## SnZn5Ca6 [Immm], (001) face, d_slab = 7.7 Å
HSE06 results
remark: doubtful: it includes the strain energy of another functional's geometry
E_surf: 0.71 J m⁻²

## CuYP [P-6m2], (11-20) face, d_slab = 5.8 Å
r2SCAN+SOC results
work function: 3.78 eV

## Zn6SiGe2O12 [P1]
MACE-MPA-0 (machine-learned potential) results
shear modulus (VRH average): 30.28 GPa
Young's modulus E in the Hill approximation: 83.02 GPa
Γ-point frequency of the computational cell's topmost phonon branch: 870.8 cm-1
ΔE_mix vs. R-3 Zn2SiO4 and R-3 Zn2GeO4: 2.317 meV per atom
Poisson's ratio (Hill): 0.371
polycrystalline longitudinal elastic wave velocity vl: 5.794 km/s

## VY2O5 [C2/c], W incorporated on the Y sublattice (6-fold site), 1/8 substitution
r²SCAN results
total spin magnetic moment of the cell: 7 μ_B
max. atomic spin moment ms: 1.252 μ_B

## Ca3Pd4Bi2 [C2/m], neutral Pd vacancy (10-fold site), 36-atom cell, from the pure elements
r²SCAN results
formation energy: 0.36 eV

## SnPb4Se3TeS [Pm]
PBEsol results
average volume per atom: 28.6 Å³ per atom

## CoPd5 [R32], Mn substituting for Co, 1 in 4
SevenNet-l3i5 (machine-learned potential) results
substitution energy E_sub: -1.13 eV

## Al2Ga3N4P [Cm], Mg incorporated on the Al sublattice (site 1 of 2), 1/6 substitution
HSE06 results
remark: doubtful: it includes the strain energy of another functional's geometry
substitution energy E_sub: 1.15 eV

## CoMo5Ta6 [Immm], (001) face, d_slab = 20.2 Å
HISS results
computed band gap: 0.00 eV

## Ga4Ir2Sr3 [C2/m]
r²SCAN results
lattice parameter along the a axis: 11.53 Å
lattice parameter b: 4.442 Å
lattice constant c: 8.671 Å

## LuLiTe2 [P-3m1]
HSE06 results
average volume per atom: 27.6 Å³ per atom

## La2AuGa7 [P-4m2], Ag substituting for Au, 1 in 4
r²SCAN results
electronic density of states near the Fermi level (within about 0.4 eV): 0.275 states/eV per atom

## cinnabar-type CdTe
HSE06 results
computed widest DOS gap near the Fermi level EF: 0.860 eV
computed gap between the highest occupied and lowest unoccupied levels: 0.860 eV
measured: CdTe (phase not stated): band gap 1.5 eV (rounded value)

## WV3 [P4/mmm], Nb incorporated on the W sublattice, 1/8 substitution
r²SCAN results
substitution energy E_sub: 0.44 eV

## CsNa2H3 [Immm]
PBEsol results
bulk elastic modulus: 17 GPa

## Au2Sc3Mg [Pmc21], In incorporated on the Mg sublattice, 1/4 substitution
LDA results
electronic density of states near the Fermi level (within about 0.4 eV): 0.728 states/eV per atom